Simulation summary

crystal  symmetry  method  remark  magnetic moment [μB per atom]
dicobalt germanide  Pnma  PBE  -  0.42
rutile MnF2  P42/mnm  WC  not the ground state  1.67